With HSE06, we obtain for Ta_B in Al7 B1 N8 [Cm] (an ordered alloy) (remark: spin-orbit coupling matters here, and is left out; less sure for a partly filled d or f shell; a charge may not be stable; the carriers may be the host's own; the host's gap may be too narrow) a transition level above valence band (0/-1) of 4.75 eV, a transition level below conduction band (0/-1) of 0.30 eV, a transition level above valence band (-1/-2) of 4.91 eV and a transition level below conduction band (-1/-2) of 0.15 eV.
Calculations on N_i in beta-silicon nitride (net spin 1 μB at charge +2 and 0 μB at charge +1) with r2SCAN (remark: one charge would lose its carrier to a band; this method missed its lab check) yield a transition level above valence band (+2/+1) of -0.23 eV and a transition level below conduction band (+2/+1) of 5.22 eV.